Pca2_1 Hf0.5Zr0.5O2:(Al,Ce) with 6.25% Al and 3.12% Ce on the cation sublattice and 1.56% charge-compensating V_O on the O sublattice, stress-free, one quasi-random Zr15Hf14Al2CeO63 cell, single domain, axis 1 the long one and 3 along the polarization as counted from fluorite / HSE06 (remark: not checked against measurements) / C11: 318 GPa / C22: 393 GPa / C33: 383 GPa / C23: 130 GPa / C13: 96 GPa / C12: 129 GPa
yttrium-doped wurtzite GaN (33.3% of cation sites), (0001) film at +3% biaxial strain, one quasi-random Ga32Y16N48 cell, single domain / r²SCAN+rVV10 (remark: not checked against measurements) / C11: 213 GPa / C12: 108 GPa / C13: 103 GPa / C33: 198 GPa / C44: 77 GPa